crystal, space group, case, expt., functional, remark, result
CsVCl₆, C2/m, "(010) face, 17.2 Å thick", -, HSE06, -, mean nearest-neighbor separation 2.414 Å; extent of the slab's atomic coordinates along the surface normal 17.97 Å; shortest interatomic distance 2.203 Å
Sc₂NiGa, P4/mmm, "(110) face, 6.8 Å thick", -, HISS, doubtful: it includes the strain energy of another functional's geometry, specific surface energy 1.39 J m-2
ZrS2, P63mc, -, ZrS2 (P-3m1): band gap 1.68 eV (n-type), HSE06+D3(BJ), -, calculated bandgap 1.77 eV
Cs2ZrBr5I, I4mm, "Rb substituting for Cs, 1 in 8", -, r²SCAN, -, substitutional energy 0.27 eV
Cu₆Zn₅Al, Cmmm, "(010) face, 6.3 Å thick", -, HSE06, -, calculated bandgap 0.00 eV
Ge8SiC, Imm2, "As substituting for Si, 1 in 5", -, r²SCAN, -, substitutional energy 0.30 eV
Ga₆Al₂P₃As₅, Pm, "neutral arsenic-on-aluminum antisite (As_Al) (site 2 of 2), 32-site supercell, all Δμ = 0 relative to the elemental phases", -, PET-OMat-S (machine-learned potential), -, formation energy 2.23 eV
pentacopper silicide, Cm, "neutral vacant copper site (Va_Cu) (site 1 of 5), copper-rich, 36 atoms/cell", -, SevenNet-l3i5 (machine-learned potential), -, formation energy 0.69 eV